Calculated properties

| Crystal | Symmetry | Method | Result | observed |
|---|---|---|---|---|
| CLa4 | P3m1 | r2SCAN | volume 31.7 A^3/atom | - |
| ferrous niobate (FeNb2O6) | P4_2/mnm | PBE | calculated smallest direct gap 0.27 eV | FeNb2O6 (columbite, Pbcn): band gap = 2.08 eV (Fe2+ to Nb5+ charge transfer) |
| F6TiZr | Fm-3m | r2SCAN+U | maximum local magnetic moment 1.38 μ_B; magnetization 0.00 T; energy by which FM order is favored over the best competing order -3 meV per magnetic atom | - |
| sodium orthostannate (Na4SnO4) | P-1 | r2SCAN | magnetic moment 0.00 μB per atom | - |